We ran DFT-PBEsol on Mn3ZnN [Pm-3m] (-3% (001) biaxial strain, out-of-plane dimension fixed) and found that its ⟨dNN⟩ is 1.968 Å, its minimum distance from Zn to its nearest neighbors is 2.556 Å and its longest Zn bond length in the first coordination shell is 2.596 Å.